Simulation summary

* InPS3 (#12): r2SCAN+D3(BJ) (remark: without LO-TO splitting) ω_max(Γ) 437 cm^-1
* Pt2Al3 (P-3m1): DFT (LDA) V/N 15.6 Å3/atom
* BaCrF6 (R-3m), -1% biaxial strain in the (0001) plane: r2SCAN+rVV10 largest on-site spin moment 1.778 Bohr magnetons, strain energy Es 1.307 meV atom⁻¹, average in-plane stress (tensile positive) -1.673 GPa
* Y3Ru2In (P4/mmm), +1% biaxial strain in the (110) plane: SevenNet-l3i5 (machine-learned potential) (remark: without LO-TO splitting) ω_max(Γ) 181 cm^-1
* Ta6VCr2Co3 (#71): PBEsol+DMFT calculated bandgap energy 0.00 eV
* TiPt4Al (Cmmm): DFT-PBEsol lowest q = 0 optical phonon frequency ν_opt (minus sign if imaginary) 65.80 cm^-1
* Cs5F4Br (#12): AM05 (remark: doubtful) orientationally averaged effective hole mass (harmonic average) 2.946 m_0
* BaSrCa2O2Te2 (#156): DFT-PBEsol static εr 12.1
* Be2PdO4 (Cmmm): r2SCAN+D3(BJ) V/N 8.3 Å3/atom
* Na2AlGaS4 (#82): hybrid DFT (HSE06) calculated direct band gap 4.324 eV, orientationally averaged effective hole mass (harmonic average) 0.738 m_0
* Al2PSb (R3m): MVS calculated bandgap energy 0.91 eV
* ZrHfS3Te (#156): rVV10 V/N 25.2 Å3/atom